DFT results

Crystal & Symmetry & System & Method & Calculated E_gap [eV] \\
\hline
InBi2Te4 & R-3m & sheet, 1 layer & HISS & 0.00 \\
La5PSb4 & I4/mmm, no. 139 & (100)-oriented surface, 9.0 Å thick layer & HSE06 hybrid DFT & 0.18 \\
Sn2GeSi & P21/m, no. 11 & (001)-oriented surface, 7.0 Å film with H-terminated surfaces & PBEsol+D3(BJ) & 0.70 \\
RuIr3 & Pm-3m & (111) surface, 4.4 Å film & r2SCAN meta-GGA & 0.00 \\
SrCa3Zn & Cm, no. 8 & (010)-oriented surface, 4.1 Å thick layer & HSE12s & 0.00 \\
Pb2SnSTe2 & P3m1, no. 156 & (11-20)-oriented surface, 4.4 Å thick layer & r2SCAN meta-GGA & 1.54 \\
Ag3Br2Cl2 & P-1, no. 2 & (110)-oriented surface, 9.2 Å thick layer & vdW-DF2 & 0.00 \\
Mo6Ni7 & R-3m, no. 166 & (10-11)-oriented surface, 4.0 Å thick layer & HSE06 hybrid DFT & 0.00 \\
SrHN & Cmcm, no. 63 & - & HISS & 2.99 \\
TaSn3SSe7 & Pm, no. 6 & - & HSE06+D3(BJ) & 0.00 \\
TiRu6Si5 & Cmmm, no. 65 & (010)-oriented surface, 12.4 Å thick layer & r²SCAN+SOC & 0.00 \\
HfTaW2Si2 & Fmm2, no. 42 & (110)-oriented surface, 8.7 Å thick layer & OFR2 & 0.00 \\